Simulation summary

Experiment gives unstrained TiO2 (anatase, I41/amd) a band gap of 3.2 eV (bulk value). DFT (LDA) predicts that TiO2 (No. 180) (sheared by +4.5% between the [1-100] and [11-20] axes) has a computed band gap of 3.4 eV.
HSE06@PBE predicts that BiSbSeTe2 (No. 160) (uniaxial strain ε = +1.2% along [0001]) (remark: doubtful: the gap is so narrow that the bands may be crossed or inverted) has a computed band gap of 0.1 eV.
DFT-PBEsol predicts that ZrPb4Ge5 (No. 82) has a volume of 31 Å³ per atom.
PW91 predicts that TiSi (No. 65) (under biaxial strain of +3% in the (001) plane) has a density of states within about 0.2 eV of the Fermi level of 0.645 states/eV per atom.
DFT-PBEsol predicts that K2TaNbO6 (No. 123) (sheared by +5.4% between the [001] and [100] axes) (remark: doubtful) has a hole mass (harmonic mean over directions) of 1.496 m_e.
In experiments on BaTiO3 (P4mm), the formation enthalpy is -394.8 kcal/mol. DFT (r2SCAN) predicts that rhombohedral BaTiO3 has an energy of formation of -3.5 eV per atom.
MACE-MPA-0 (machine-learned potential) predicts that In4GeO8 (No. 12) has a shear modulus (Hill average) of 40.69 GPa, a Young's modulus (Hill average) of 103.6 GPa, a Poisson's ratio (Hill average) of 0.273, a longitudinal speed of sound in a polycrystal of 4.677 km/s, a transverse speed of sound in a polycrystal of 2.612 km/s and an elastic Debye temperature of 358.1 K.
GFN1-xTB (tight binding) predicts that Ga2AlP3 (No. 44) (sheared by +2.25% between the [001] and [100] axes) has an energy relative to the unstrained cell of 1.732 meV/atom and a shear stress of 1.122 GPa.
DFT-PBE predicts that ScFe3O6 (No. 146) has a density of 4.833 g/cm³, a mean distance to the nearest neighbour of 1.948 Å, a lattice constant a of 5.121 Å, a lattice constant c of 14.00 Å and a mean distance from the Sc site to its 6 nearest neighbours of 2.126 Å.
DFT (LDA) predicts that SnO2 (Fd-3m) (remark: doubtful) has a hole mass (harmonic mean over directions) of 3.004 m_e.
DFT-PBEsol predicts that Ag2Cu2Al (No. 107) (under biaxial strain of -1.6% in the (001) plane) has a strain normal to the (001) plane of 2.902 %.
rigid-ion Morse (force field) gives Ba2SrTi3O9 (Cmmm) (remark: without LO-TO splitting) a top optical phonon of 695 cm⁻¹.
GFN1-xTB (tight binding) gives cubic GaAs (+1.5% biaxial strain in (110), no Poisson relaxation) an energy relative to the unstrained cell of 4.301 meV/atom and a mean in-plane stress, positive in tension of 1.856 GPa.
DFT-PBEsol predicts that L12 PtNi3 (No. 221) (at a pressure of 6 GPa) has a density of states within about 0.2 eV of the Fermi level of 1.599 states/eV per atom, a spin polarisation near the Fermi level of -66.34 % and a largest spin moment on one atom of 0.700 μB.
LDA+U predicts that brucite-type H2CoO2 has a spin polarisation near the Fermi level of -100 % and a largest spin moment on one atom of 2.653 μB.
DFT (r2SCAN) gives B1 NbC a density of states within about 0.2 eV of the Fermi level of 0.350 states/eV per atom and a mean Fermi velocity of 8.501 10⁵ m/s.